First-principles data

| Formula | Case | Method | Remark | Result |
|---|---|---|---|---|
| amorphous InGaZnO4 | O atom (bonded to 2 In and 2 Zn at 1.99 to 2.20 Å), defect-free, quenched sample 2 | r²SCAN with semicore states | such values missed their lab check; a learned potential made the glass | C_Q (e²qQ/h) of ¹⁷O 2.95 MHz |
| SiOCH model surface of methylated a-SiO₂ (2.8 Si-CH₃/nm², 1.4 OH/nm²) | reaction O-H* + AlHMe2 → O-AlHMe* + CH4 (AlHMe2 = hydridodimethylaluminium), 1.45 nm² supercell | r²SCAN+rVV10 | this method missed its lab check on barriers; one patch of a glass that a learned potential made; the slab may have a lower form | activation energy from the adsorbed state 0.53 eV; transition-state energy relative to the separated reactants -0.60 eV |